Simulation summary

crystal & symmetry & method & remark & net magnetization [Bohr magnetons per atom] \\
\hline
LaRh5Si3 & Cmcm & r2SCAN & - & 0.0 \\
Ba2CdO3 & Pnma & r2SCAN & - & 0.0 \\
orthorhombic SrLaCuFeO$_{5}$ & Pmmm & r2SCAN & - & 0.0 \\
triclinic Ba$_{2}$In$_{6}$Se$_{11}$ & P1 & r2SCAN+rVV10 & - & 0.0 \\
rhombohedral VReF$_{6}$ & R3 & r2SCAN+U & - & 0.0 \\
monoclinic KMnSi$_{2}$O$_{6}$ & C2/c & r2SCAN+U & - & 0.4 \\
triclinic ZrCl$_{3}$ & P$\bar{1}$ & r2SCAN+D4 & - & 0.0 \\
ZrVP & Pnma & PBE & - & 0.0 \\
hexagonal YPt$_{2}$Tl & P6$_{3}$/mmc & r2SCAN & - & 0.0 \\
TiBe & Pm-3m & PBE & - & 0.0 \\
LaBe2H7 & Pa-3 & r2SCAN & - & 0.0 \\
cubic RbBH4 & F-43m & r2SCAN & - & 0.0 \\
monoclinic MnFeF$_{4}$ & C2/m & r2SCAN+U & - & 0.8 \\
tetragonal CuGaSiSe$_{4}$ & I$\bar{4}$ & r2SCAN+rVV10 & - & 0.0 \\
monoclinic Li$_{3}$CoMnO$_{5}$ & C2/m & r2SCAN+U & the magnetic order is undecided & 0.0 \\
tetragonal Bi$_{2}$O$_{2}$Se & I4/mmm & HSE06+D3 & - & 0.0 \\